Computed values

We ran RPBE on rescaled rev-vdW-DF2 geometries on inward diffusion of F at the Si-terminated TaSi2(10-12) surface (the most weakly bound atom of an adsorbed layer of 9.8 F atoms/nm² (10 per cell), with the others left on the surface, from its most stable site on the surface to that up to 2.15 Å deep) (remark: not checked against measurements; the layer reconstructs the surface, and other reconstructions may be lower; metastable, as a structure with a displaced host atom lies lower; a lower minimum on the outer side makes the barrier from there higher; the saddle leads to a state with another adatom moved) and found that its overall barrier height excluding zero-point energy is 3.22 eV.

When gaseous HfF4(thf) (name: tetrafluoro(tetrahydrofuran)hafnium) is calculated with G0W0@ωB97X-D3(BJ)//ωB97X-D3(BJ) (remark: not checked against measurements), the binding energy of occupied level 1, counted from the highest, with levels of like energy grouped is 11.7 eV, the binding energy of occupied level 2, counted from the highest, with levels of like energy grouped is 13.2 eV, the binding energy of occupied level 3, counted from the highest, with levels of like energy grouped is 13.3 eV, the binding energy of occupied level 4, counted from the highest, with levels of like energy grouped is 13.6 eV, the binding energy of occupied level 5, counted from the highest, with levels of like energy grouped is 13.8 eV and the binding energy of occupied level 6, counted from the highest, with levels of like energy grouped is 13.9 eV.

We ran r2SCAN molecular dynamics on a recoiling Al atom in AlSb (space group F-43m) (bonded to 4 Sb, 144-atom cell at 0 K, kicked about 3° off [110], 38° from pointing at a bonded neighbour, on a line that passes 0.2 Å from the Al atom 4.4 Å ahead, one trajectory after a recoil of 11.9 eV) and found that its potential energy relative to the perfect crystal at 36.68 fs is 4.01 eV, its potential energy relative to the perfect crystal at 54.65 fs is 6.50 eV, its potential energy relative to the perfect crystal at 82.2 fs is 6.56 eV, its potential energy relative to the perfect crystal at 123.82 fs is 8.52 eV, its potential energy relative to the perfect crystal at 182.05 fs is 9.54 eV and its potential energy relative to the perfect crystal at 269.7 fs is 8.03 eV.

We ran DFT (r2SCAN) on potassium in place of an tantalum atom in amorphous Ta50Si20N30 (mean over sites) (remark: not checked against measurements; a learned potential made the glass; some hops end in hardly any well; only 1 site gave a value; sites were chosen for an easy hop of the host's atom) and found that its ΔE‡ for the hop into a neighboring Ta vacancy is 0.88 eV and its vacancy-hop activation energy relative to Ta self-diffusion (migration barrier difference minus binding energy) is -1.97 eV.

When Be on Ga's site next to Mn on Ga's site in wurtzite GaN (space group P63mc) (charge -1, spin 2, about Cs symmetry, nucleus: Ga with 4 N at 1.93 to 1.97 Å, 3.13 Å from the atom with the most spin, mean of 2 alike) is calculated with hybrid DFT (HSE06) (remark: the isotropic part lacks core polarization), the smallest-magnitude principal value of the ⁶⁹Ga hyperfine tensor is 14.4 MHz, the ⁶⁹Ga principal hyperfine coupling constant (second largest in magnitude) is 15.4 MHz and the largest-magnitude principal value of the ⁶⁹Ga hyperfine tensor is 18.0 MHz.

When SiH2I2(a) → SiHI2(a) + H(a) on Ti5Si3(0001)-Si/Ti is calculated with RPBE//rev-vdW-DF2 (remark: not checked against measurements; the program warned about an electronic state; an adsorbate has partly split), the reaction energy with each species adsorbed separately is -1.22 eV.

We ran r2SCAN-D4/SMD//B3LYP-D4 on the aqueous cleavage of the Si-N bond of SiH(OH)2-NHSiH3 (a cluster model of silicon nitride) by two HF (3 further explicit waters, etchant at 1 mol/L, its parts already together, associative path) (remark: this method missed its lab check; in ωB97M-V/SMD it lies below a neighboring minimum, so is no barrier from that side) and found that its Gibbs free energy change ΔG on going from the separated reactants to the second TS (Si–N scission) at 25 °C is -15.2 kJ/mol.

When Ge_N-doped cubic BN (F-43m) at 3.12% N-site occupancy (2.7×10^21 cm^-3) (periodic array of neutral dopants, at the undoped r2SCAN lattice, site symmetry 3m, no spin-orbit coupling) is calculated with HSE06 on r2SCAN geometries (remark: not checked against measurements; another form is close in energy, and other methods may prefer it), the shift due to doping of the lowest-lying minority-spin state of the split conduction band minimum (CBM) is -0.063 eV, the weight of the conduction band minimum (CBM) state in its lowest split level, minority spin is 30 %, the ΔE_CBM (doped − undoped, 2nd-lowest sublevel, minority spin) is 0.081 eV and the spectral weight of the 2nd-lowest sublevel of the split CB edge for minority spin is 65 %.

We ran dielectric-dependent r2SCAN hybrid on r2SCAN geometries on Al on Cd's site at the perfect screw dislocation in CdTe (space group F-43m) (Burgers vector 1/2⟨110⟩, line along ⟨110⟩, core structure: shuffle set, in the middle of a six-membered ring, one defect per 18.5 Å of line) (remark: the same calculation in r2SCAN missed its lab check in Si) and found that its Eb to the dislocation (q = +1, Eb > 0 attractive) is 0.09 eV.

We ran DFT (r2SCAN) on an O atom (bonded to 3 In and 1 Ga at 2.14 to 2.29 Å) in amorphous In-Ga oxide (In:Ga = 2:1) (defect-free, quenched sample 3) (remark: such values missed their lab check; a learned potential made the glass) and found that its C_Q(¹⁷O) is 2.88 MHz and its EFG asymmetry parameter η is 0.39.

When a carbon atom occupying an oxygen lattice site (C_O) in hafnium(IV) oxide (space group No. 29) (on the O site with 4 Hf neighbours at a mean 2.18 Å, net spin 0 μB at charge +2 and 1 μB at charge +1, in a metastable form at charge +1) is calculated with r2SCAN + one-dimensional multiphonon theory with HSE06 coupling (remark: it has rearranged away from the named sites; from an extrapolated curve; near or past the s-wave limit, so it only shows fast capture; such values missed their lab check badly, and real capture can be far faster), the direct multiphonon electron capture cross-section at 300 K, charge state +2 is 6.1e-14 cm².

We ran DFT (r2SCAN) on an O atom (bonded to 4 In; 3.26 Å from the defect) at an O vacancy (charge +2; the missing O was bonded to 3 In; nearest metals In at 2.1 Å, In at 2.2 Å, In at 2.5 Å, In at 3.4 Å and In at 3.8 Å) in amorphous-phase In2O3 (remark: such values missed their lab check; a learned potential made the glass) and found that its C_Q(¹⁷O) is -2.40 MHz and its EFG asymmetry parameter η is 0.33.